Computed values

With HSE06, we obtain for vanadium (V, which isn't a vacancy) on Ca's site in CaF2 (Fm-3m) (remark: less sure for a partly filled d or f shell; the host's gap may be too narrow; this method missed its lab check) a trap level E<sub>t</sub> − E<sub>v</sub> (2+/+) of 2.18 eV, a trap depth E<sub>c</sub> − E<sub>t</sub> (2+/+) of 7.26 eV, a trap level E<sub>t</sub> − E<sub>v</sub> (+/0) of 5.52 eV, a trap depth E<sub>c</sub> − E<sub>t</sub> (+/0) of 3.92 eV, a trap level E<sub>t</sub> − E<sub>v</sub> (0/-) of 8.71 eV and a trap depth E<sub>c</sub> − E<sub>t</sub> (0/-) of 0.74 eV.